First-principles data

formula  symmetry  method  result
SO$_3$  P2$_1$/c  r2SCAN+rVV10 shifted to the HSE06 gap  589 nm index of refraction with vibration direction approximately normal to (100) 1.65; refractive index along the b axis at 589 nm 1.67; principal index of refraction at λ = 589 nm with vibration direction 6° from c 1.67
Fr$_3$Y(AsO$_4$)$_2$  P$\bar{3}$m1  r2SCAN shifted to the HSE06 gap  ordinary-ray index of refraction at a wavelength of 589 nm 1.77; refractive index n$_c$ at 589 nm 1.75